Simulation summary

[DFT (PBEsol)] InGaAlN3 in Pmm2, no. 25, Pmm2 ordered phase, 20% dissimilar pairs: E_rel (reference: Pmm2 ordering, 60% unlike pairs) = 4.471 meV per atom